1. monoclinic Au2Ba2Cu (No. 12): DFT (r2SCAN) DOS at E_F with SOC 0.55 per eV per atom
2. Ba2Ni2US5 (C2/m): DFT (r2SCAN) DOS at E_F with SOC 0.25 per eV per atom
3. tetragonal Sb8Ti5 (No. 98): DFT (r2SCAN) DOS at E_F with SOC 0.45 per eV per atom
4. monoclinic HfN4Pu2U (No. 10): DFT (r2SCAN) DOS at E_F with SOC 0.54 per eV per atom
5. monoclinic AsSb2Sc6Se3 (No. 12): DFT (r2SCAN) DOS at E_F with SOC 0.42 per eV per atom
6. cubic IrMgRuSb (No. 216): DFT (r2SCAN) DOS at E_F with SOC 0.33 per eV per atom
7. tetragonal AlHfPd5 (No. 123): DFT (r2SCAN) DOS at E_F with SOC 0.18 per eV per atom
8. tetragonal AgNiTe (No. 129): DFT (r2SCAN) DOS at E_F with SOC 0.54 per eV per atom
9. Hf3InN (Cmcm): DFT (r2SCAN) DOS at E_F with SOC 0.42 per eV per atom
10. HfCuZn (P-62m): DFT (r2SCAN) DOS at E_F with SOC 0.50 per eV per atom, cohesive energy per atom with spin-orbit coupling (SOC) 4.05 eV atom⁻¹
11. orthorhombic CaFe4Sn6 (No. 42): DFT (r2SCAN) DOS at E_F with SOC 0.52 per eV per atom
12. hexagonal AuSn2Zr6 (No. 189): DFT (r2SCAN) DOS at E_F with SOC 0.74 per eV per atom
13. tetragonal BiHfPd2 (No. 123): DFT (r2SCAN) DOS at E_F with SOC 0.34 per eV per atom
14. Na3MnPu2S6 (C2/m): DFT (r2SCAN) DOS at E_F with SOC 0.54 per eV per atom
15. RbPu2Br5 (I4/mcm): r2SCAN+rVV10 DOS at E_F with SOC 0.88 per eV per atom
16. LaIrPdGa2 (P4/nmm): DFT (r2SCAN) DOS at E_F with SOC 0.72 per eV per atom
17. C14H16AuS6 (P-1): r2SCAN+rVV10 DOS at E_F with SOC 0.06 per eV per atom
18. monoclinic AlAu6Ba2In (No. 12): DFT (r2SCAN) DOS at E_F with SOC 0.36 per eV per atom
19. NiRh2Sn6 (P21/c): DFT (r2SCAN) DOS at E_F with SOC 0.36 per eV per atom
20. Sr3ScHf2As6 (C2/m): r2SCAN+rVV10 DOS at E_F with SOC 0.23 per eV per atom
21. Ca3Pt4Cd8 (Fm-3m): DFT (r2SCAN) DOS at E_F with SOC 0.46 per eV per atom
22. orthorhombic GaIn2Ir2NiTi3 (No. 38): DFT (r2SCAN) DOS at E_F with SOC 0.24 per eV per atom
23. LaRhSb (I41md): r2SCAN+rVV10 DOS at E_F with SOC 0.50 per eV per atom
24. orthorhombic B6Ta4V (No. 65): DFT (r2SCAN) DOS at E_F with SOC 0.29 per eV per atom, cohesive energy per atom with spin-orbit coupling (SOC) 7.35 eV atom⁻¹
25. Sc4RhIr3 (I4/mmm): DFT (r2SCAN) DOS at E_F with SOC 0.22 per eV per atom, cohesive energy per atom with spin-orbit coupling (SOC) 6.16 eV atom⁻¹
26. hexagonal Bi2PdTi6 (No. 189): DFT (r2SCAN) DOS at E_F with SOC 0.65 per eV per atom
27. La2Ir3ZnSb4 (P-4m2): DFT (r2SCAN) DOS at E_F with SOC 0.43 per eV per atom
28. hexagonal LaSnSr (No. 194): DFT (r2SCAN) DOS at E_F with SOC 0.77 per eV per atom
29. tetragonal Hf2NbOTi (No. 123): DFT (r2SCAN) DOS at E_F with SOC 0.74 per eV per atom, cohesive energy per atom with spin-orbit coupling (SOC) 6.29 eV atom⁻¹
30. Sc4Pt3Cu (R-3m): DFT (r2SCAN) DOS at E_F with SOC 0.44 per eV per atom, cohesive energy per atom with spin-orbit coupling (SOC) 5.49 eV atom⁻¹
31. Co4SnSb12 (Im-3): DFT (r2SCAN) DOS at E_F with SOC 0.34 per eV per atom
32. tetragonal HfNi5P (No. 123): DFT (r2SCAN) DOS at E_F with SOC 0.53 per eV per atom, cohesive energy per atom with spin-orbit coupling (SOC) 5.11 eV atom⁻¹